DFT results

MoCl₅ adsorbed on Mo(321) with an Si precoverage of 5.4 nm⁻² (lateral cell area: 1.11 nm²) was studied in rev-vdW-DF2 (remark: an adsorbed state may be short-lived; it may split as it lands), where its shortest bond from adsorbate Mo to surface Si equals 2.45 Å, its shortest bond from adsorbate Mo to surface Mo equals 2.76 Å, its shortest bond from adsorbate Cl to surface Mo equals 2.45 Å, its shortest bond from adsorbate Cl to surface Si equals 2.28 Å and its longest Mo-Cl bond length within the adsorbate equals 2.62 Å.